DFT results

gaseous SiCl3(dmp), name: trichloro(3-dimethylaminopropyl)silane; binary-encounter-Bethe (BEB) theory on Hartree-Fock orbitals with an ωB97M-V threshold (remark: not checked against measurements); total electron-impact ionization cross section at 10 eV 0.215 Å²; total electron-impact ionization cross section at 12 eV 0.536 Å²; total electron-impact ionization cross section at 15 eV 2.67 Å²; total electron-impact ionization cross section at 20 eV 8.60 Å²; total electron-impact ionization cross section at 30 eV 17.4 Å²; total electron-impact ionization cross section at 50 eV 24.9 Å²
Ta(NMe2)5 adsorbed on bare TiN(100), associative (non-dissociative) adsorption at 0.86 nm⁻²; r²SCAN+rVV10 (remark: this method missed its lab check); adsorption energy (negative if bound) -1.99 eV
reaction Ru(CH2CHCHCH2)(PhEt)(g) → Ru(s) + PhEt(g) + CH2CHCHCH2(g), PhEt: ethylbenzene; rev-vdW-DF2 (remark: this method missed its lab check, putting depositions too far uphill); electronic reaction energy -0.81 eV; reaction free energy with each gas at 1 bar (200 °C) -1.78 eV; reaction free energy with each gas at 1 bar (300 °C) -1.97 eV; reaction free energy with each gas at 1 bar (400 °C) -2.16 eV
orthorhombic antipolar HfO2 (space group No. 61, Pbca) containing zirconium on 50% of its cation sites, 0 GPa, Hf16Zr16O64 quasirandom supercell, single configuration; HSE06 on r²SCAN+rVV10 geometries (remark: not checked against measurements); highest filled level relative to the polar Pca21 phase's (aligned at the anions) -0.13 eV; lowest empty level relative to the polar Pca21 phase's (aligned at the anions) -0.19 eV